Simulation summary

Within r2SCAN+rVV10, La6TcBr10 (space group P-1) is found to have a Bader volume averaged over La sites of 24.3 Å^3, a Bader volume averaged over Tc sites of 34.9 Å^3 and a Bader volume averaged over Br sites of 40.8 Å^3.
UO2(NO3)2·6H2O (space group Cmc21) was studied in r2SCAN+rVV10, where its Bader volume averaged over N sites equals 5.3 Å^3, its Bader volume averaged over H sites equals 1.7 Å^3, its Bader volume averaged over U sites equals 14.6 Å^3 and its Bader volume averaged over O sites equals 16.4 Å^3.
Ni2ZrSi (space group P63/mmc) was studied in r²SCAN, where its Bader volume averaged over Ni sites equals 13.7 Å^3, its Bader volume averaged over Zr sites equals 12.9 Å^3 and its Bader volume averaged over Si sites equals 14.5 Å^3.
C14H19BrO4 (space group P21) was studied in r2SCAN+rVV10, where its Bader volume averaged over C sites equals 7.5 Å^3, its Bader volume averaged over H sites equals 6.5 Å^3, its Bader volume averaged over O sites equals 14.8 Å^3 and its Bader volume averaged over Br sites equals 34.8 Å^3.